Calculated properties

Formula, Space group, Method, Lowest optical phonon at the zone centre (negative if imaginary) [cm⁻¹]
Sc6S5, C2/m, DFT-PBEsol, 132.6
Fe6Ge6Mn, P6/mmm, DFT-PBEsol, 68.67